DFT results

At the rev-vdW-DF2 level, TaF5/Si-terminated TaSi2(10-12) with an F precoverage of 15.7 nm⁻² (supercell area of 1.53 nm²) (remark: the surface itself rearranges; the layer rearranges into a lower form than its reference; an adsorbed state may be short-lived; it may split as it lands; the layer has a lower arrangement that the search missed; the search may have missed a lower arrangement of the layer; may include a further rebuilding of the surface) shows a smallest bond length between Ta of the adsorbate and Si of the surface of 2.86 Å, a smallest bond length between F of the adsorbate and Si of the surface of 1.76 Å and a maximum Ta-F bond length within the adsorbate of 2.22 Å.